Simulation summary

Br3FrMn (P63/mmc, no. 194) was studied in LDA+U (remark: not the ground state), where its incompressibility equals 20 GPa.
Within r2SCAN+rVV10, Bi_Li (site 2 of 2) in hexagonal dilithium peroxide (substituted fraction x = 1/16) is found to have a substitution energy E_sub of 0.8 eV.
V_Al^0 (site 4 of 6) in Al11Co (P-3m1, no. 164) (supercell size: 48 atoms) was studied in PBEsol+DMFT, where its highest long-lived on-site d-electron moment in the paramagnetic (PM) phase equals 0.344 Bohr magnetons and its maximum equal-time d-shell moment equals 1.372 Bohr magnetons.
Within GGA-PBEsol, the (110) surface of Y2ScRh3 (P4/mmm) (9.3 Å film) is found to have a work function of 3.7 eV.
Within HSEsol, the (001) surface of AuBa2Se (Pmmn, no. 59) (9.4 Å thick film) is found to have a density of states N(E) averaged over approximately EF ± 0.2 eV of 0.908 states/eV per atom.
Within r2SCAN+SOC, the (100) surface of Pd5Sn (C2/m) (8.3 Å film) is found to have a density of states N(E) averaged over approximately EF ± 0.2 eV of 0.899 states/eV per atom.
Within GGA-PBEsol, Al5GaLa2 (Amm2, no. 38) is found to have a volume per atom of 22 Å³ per atom.
Within HISS, Sb_P (site 1 of 4) in As3GaIn6P4 (P1, no. 1) (substituted fraction x = 1/8) is found to have a computed widest DOS gap near the Fermi level EF of 1.233 eV and a computed HOMO-LUMO gap of 1.233 eV.